DFT results

Q: What does r2SCAN meta-GGA give for NaZn₄Sb₃ [R-3m, no. 166]?
A: The mass per unit volume is 5.48 g/cc, the E_hull (compound itself excluded from the hull) is 24 meV/atom, the cohesion energy is 2.00 eV/atom and the DOS(E_F) is 0.12 per eV per atom.

Task: estimate the r2SCAN meta-GGA result for double perovskite Ba₂ScNbO₆.
Answer: mass per unit volume 6.04 g/cc, E_hull (compound itself excluded from the hull) -88 meV/atom and cohesion energy 6.58 eV/atom

Task: estimate the r2SCAN+U result for BiMnO(BO₃) [Pnma, no. 62].
Answer: mass per unit volume 6.04 g/cc

Task: estimate the r2SCAN+rVV10 result for NaGdRe4O16·4H2O [P-4n2].
Answer: mass per unit volume 4.88 g/cc, E_hull (compound itself excluded from the hull) 3 meV/atom and cohesion energy 5.06 eV/atom